Simulation summary

With transition-state theory on ωB97M-V//r²SCAN+rVV10, we obtain for the reaction O-H* + Ru(EtCp)(dmpd) → O-Ru(EtCp)* + Hdmpd (first ligand exchange; dmpd = 2,4-dimethylpentadienyl) on α-cristobalite SiO<sub>2</sub>(101) terminated by 4.9 non-geminal single silanol groups per nm² (1.63 nm² surface cell) (remark: r2SCAN+rVV10 missed its lab check on barriers; the products lie above the transition state) a common logarithm of the rate constant in s⁻¹ for the adsorbed reactant to cross the barrier at 100 °C of -2.1, a common logarithm of the rate constant in s⁻¹ for the adsorbed reactant to cross the barrier at 200 °C of 1.1, a common logarithm of the rate constant in s⁻¹ for the adsorbed reactant to cross the barrier at 300 °C of 3.3 and a common logarithm of the rate constant in s⁻¹ for the adsorbed reactant to cross the barrier at 400 °C of 4.7.
With r²SCAN, we obtain for the asymmetric 44.4° grain boundary (1 -11 5)/(-1 -1 1) (Σ21) in fluorite CoSi2 (remark: not checked against measurements) a grain boundary energy (γ<sub>gb</sub>) of 1.27 J m-2.